Simulation summary

Ag3SI (R3) | r²SCAN | calculated band gap 0.97 eV; vs experiment: Ag3SI (β, Pm-3m): optical gap = 1.11 eV (298 K, annealed, photoacoustic spectroscopy)
Na2LiPr3Cl12 (P3) | HSE06 (remark: 4f levels left out) | calculated band gap 5.75 eV
KSn2I5 (I4/mcm) | r2SCAN+rVV10 with independent particles and HSE06's gap, at long wavelengths | long-wave birefringence by independent particles 0.112 | long-wave refractive index by independent particles 2.52
Ca7Zn4Ga4 (Imm2) | r2SCAN+rVV10 | highest plasma frequency of any direction 5.05 eV | difference between the highest and the lowest plasma frequency 3.92 eV
zinc blende HgSe, temperature: 300, doping: 20 | PBEsol | conductivity mass with 10²⁰ electrons per cm³ at 300 K 0.29 mₑ | complexity factor with 10²⁰ electrons per cm³ at 300 K 0.8 | conductivity mass with 10²⁰ holes per cm³ at 300 K 0.66 mₑ | complexity factor with 10²⁰ holes per cm³ at 300 K 1.7 | peak power factor with holes at 300 K for 10 fs along the best axis 5.6 μW/(cm K²)
V2Pd (Fmmm) | PBEsol | net moment 0.00 μB/atom
CaLuNi (Cmcm) | r²SCAN | share of sunlight that a flat surface absorbs 38 % | plasmonic quality −ε1/ε2 at 633 nm 0.48 | reflectance at 633 nm 56 % | transmittance of daylight through a film 10 nm thick 37 % | contrast of the reflectance between polarisations at 633 nm 12 points | mean ε2 of the transitions between bands from 800 to 2500 nm 37.2
La3BiO6 (P-3m1) | HSE06 | calculated least direct gap 3.78 eV | calculated band gap with spin-orbit coupling 3.11 eV | density 7.48 g/cm³ | energy above competing phases 68 meV/atom
Bi2Ti3Sb2O12 (R3) | r²SCAN | calculated band gap 2.62 eV
RbZrCl5 (C2/m) | r2SCAN+rVV10 | volume 27.7 Å³/atom
Ti2O4·3H2O (C2) | HSE06 | calculated least direct gap 5.04 eV
LaMg2P2 (P-3m1) | PBE | volume 22.4 Å³/atom
ReGa4 (Im-3m) | PBEsol | phonon-limited resistivity at 300 K along the best direction 54.88 μΩ cm | ratio of the highest to the lowest resistivity by direction 1.00 | phonon-limited resistivity at 77 K by Ziman's formula 10.65 μΩ cm | rise of the phonon-limited resistivity with temperature at 300 K 0.35 % per K | Drude lifetime of the electrons at 300 K 5.5 fs | plasma energy in PBEsol 4.02 eV
WAl3B8 (R-3m) | r²SCAN | reflectance at 58.4 nm by TDDFT 35.5 % | reflectance at 30.4 nm by TDDFT 0.56 % | depth of absorption at 58.4 nm by TDDFT 11.4 nm | depth of absorption at 30.4 nm by TDDFT 49.4 nm
Rb2BaBiH (P4/mmm) | r²SCAN | calculated band gap 0.83 eV
CsIn3Bi (P4/nmm) | r2SCAN+rVV10 | net moment 0.00 μB/atom